Computed values

1. Ru(0001), with a full layer of H in fcc hollows, surface Ru atom (bonded to 2 H and 9 Ru, and to C of the adsorbate; 0.1 Å above the adsorbate-free surface's top heavy atom; one of 2 alike) beside reacted CF (turned into CHF (with H from the slab, on Ru)), coverage 0.99 per nm²: PBEsol ΔSCF on r²SCAN+rVV10 geometries (remark: its lab check passed, but had no case like this; other products may be lower) core-level Ru 3d5/2 binding energy (from the Fermi level, calibrated to one measured line) 279.85 eV, core-level Ru 3d5/2 binding-energy shift (relative to the substrate's own line) -0.14 eV
2. bare RuAl (110) substrate, surface Ru atom (bonded to 6 Al and 4 Ru, and to N of the adsorbate; 0.2 Å above the adsorbate-free surface's top heavy atom) beside intact adsorbed HNEt2, surface concentration Γ = 1.00 nm⁻²: PBEsol ΔSCF on r²SCAN+rVV10 geometries (remark: its lab check passed, but had no case like this; its calibration, in a metal, may not carry over) core-level Ru 3d5/2 binding energy (from the Fermi level, calibrated to one measured line) 278.85 eV